First-principles data

Crystal & Space group & Case & Functional & Remark & Result \\
\hline
SiO2 on (1-100) 4H-SiC & - & Si atom (bonded to 3 O at 1.63 to 1.64 Å; 1.5 Å from the defect's centre; 4.1 Å into the amorphous SiO2 from the interface) at an O vacancy (charge 0; 4.6 Å into the amorphous SiO2 from the interface) in a stack & r²SCAN ΔSCF on HSE06 geometries & atoms' shifts narrowly missed their lab check; one small model of the interface; the frozen core made Si's shifts 12% too large in test molecules; includes this model's interface dipole & ΔEB(Si 2p) relative to the mean EB inside the 4H-SiC without the defect 1.89 eV \\
(001)Si/Si4O5N2 structure & - & Si atom (bonded to 1 H at 1.49 Å and 3 Si at 2.29 to 2.34 Å; bonded to the added H; 0.9 Å into the Si from the interface) at interstitial H (charge -1; 1.0 Å into the Si from the interface) in a stack & PBEsol ΔSCF on HSE06 geometries & atoms' shifts narrowly missed their lab check; one small model of the interface; a bond of the stack has broken; the frozen core made Si's shifts 12% too large in test molecules & Si 2p CLS vs. the same atom with the defect absent -0.48 eV; initial-state term of ΔEB(Si 2p) relative to the same atom in the defect-free model -0.47 eV; final-state contribution to the Si 2p core-level shift relative to the same atom without the defect -0.01 eV \\
4H-SiC & P63mc & Sc on Si's site next to Si on C's site, 4H polytype, charge +3, on the Si site with 4 C at 1.88 to 1.89 Å and the C site with 4 Si at 1.89 Å, atom: Si with 4 C at 1.82 to 1.91 Å, 1 Sc at 2.30 Å and 3 Si at 2.40 to 2.44 Å, part of the defect & HSE06 ΔSCF on r²SCAN geometries & such values missed their lab check; the frozen core may make Si's shifts 10 to 20% too large & Si 2p core-level shift with respect to the site-averaged pristine bulk value 1.98 eV \\
w-aluminum nitride & - & silicon-silicon pair (Si_{Al}–Si_{Al}), charge 0, atom: Si with 3 N at 1.79 to 1.80 Å and 2 Al at 2.40 to 2.41 Å, part of the defect & HSE06 ΔSCF on r²SCAN geometries & such values missed their lab check; the frozen core may make Si's shifts 10 to 20% too large & Si 2p binding energy minus that of silicon substituting for aluminum in charge state +1 -2.43 eV \\
polar-oriented GaN with SiO2 overlayers & - & Si atom (bonded to 3 O at 1.58 to 1.79 Å and 1 N at 1.74 Å; 1.9 Å from the defect's centre; 1.0 Å into the amorphous SiO2 from the interface at the N face (000-1) of GaN) at an O vacancy (charge +2; 2.7 Å into the amorphous SiO2 from the interface at the N face (000-1) of GaN) in a stack & HSE06 ΔSCF & atoms' shifts narrowly missed their lab check; one small model of the interface; the frozen core made Si's shifts 12% too large in test molecules & Si 2p XPS peak shift toward higher binding energy from the average position inside the amorphous SiO2 before the defect is introduced 1.52 eV \\
(001)Si/Si3N4 structure & - & Si atom (bonded to 4 Si at 2.35 to 2.42 Å; 2.3 Å from the defect's centre; 7.8 Å into the Si from the other interface) at a Si vacancy (charge -1; spin moment 1 μB; 9.3 Å into the Si from the interface) in a stack & PBEsol ΔSCF on HSE06 geometries & atoms' shifts narrowly missed their lab check; one small model of the interface; the mean of any spin-split line; the frozen core made Si's shifts 12% too large in test molecules & Si 2p CLS vs. the same atom with the defect absent -0.37 eV \\
SiO2 on Si(001) (model 3) & - & Si atom (bonded to 1 H at 1.48 Å and 3 Si at 2.32 to 2.33 Å; bonded to the added H; 2.1 Å into the Si from the interface) at a Si vacancy with added 2 H (charge -1; spin moment 1 μB; 3.4 Å into the Si from the interface) in a stack & HSE06 ΔSCF & atoms' shifts narrowly missed their lab check; one small model of the interface; the mean of any spin-split line; the frozen core made Si's shifts 12% too large in test molecules & Si 2p XPS chemical shift from the mean binding energy inside the defect-free silicon -0.55 eV \\
bilayer model 2 of a-SiO2 on top of a-InGaZnO4 & - & Si atom (bonded to 3 O at 1.59 Å and 1 Cl at 2.12 Å; bonded to the added Cl; 1.8 Å into the amorphous SiO2 from the interface) at an O vacancy with added Cl (charge +1; 0.4 Å into the amorphous SiO2 from the interface) in a stack & r²SCAN ΔSCF on HSE06 geometries & atoms' shifts narrowly missed their lab check; one small model of the interface; includes a wider rearrangement of the stack; the frozen core made Si's shifts 12% too large in test molecules & Si 2p XPS peak shift toward higher binding energy from the average position inside the amorphous SiO2 before the defect is introduced 0.95 eV \\